Computed values

Formula & Symmetry & Theory & Result \\
\hline
titanium aluminum oxide (Ti$_3$Al$_2$O) & P4$_1$32 & r2SCAN & bulk modulus 158 GPa \\
Rb$_3$PSe$_4$ & I$\bar{4}$3m & rev-vdW-DF2 & energy of formation -0.8 eV per atom \\